Computed values

When an O vacancy near the interface of amorphous SiO2 on monolayer MoS2 (5.1 Å into the amorphous SiO2 from interface 1, at a site bonded to 2 Si) is calculated with HSE06+D3(BJ) (remark: one site in one model; shallow levels aren't counted), the stable defect charge at E_F = E_V of 1L-MoS2 is 2 e and the net charge of the most stable defect state when the Fermi level is aligned with the CBM of the MoS2 monolayer is 0.00 e.
We ran HISS on Mo at the Al site near the interface of a-Al2O3 on ML MoS2 (2.0 Å into the amorphous Al2O3 from interface 1, at a site bonded to 4 O) (remark: one site in one model; shallow levels aren't counted; includes a wider rearrangement of the stack; the defect moves or rebonds away from this site) and found that its stable defect charge at E_F = E_V of 1L-MoS2 is 3 e and its net charge of the most stable defect state when the Fermi level is aligned with the CBM of the MoS2 monolayer is 1 e.
When an O dangling bond with two Hf back bonds close to the interface of amorphous HfO2 on monolayer MoS2 (1.5 Å into the amorphous HfO2 from interface 2) is calculated with TASK (remark: one site in one model; shallow levels aren't counted), the stable defect charge at E_F = E_V of 1L-MoS2 is 1 e and the net charge of the most stable defect state when the Fermi level is aligned with the CBM of the MoS2 monolayer is -1 e.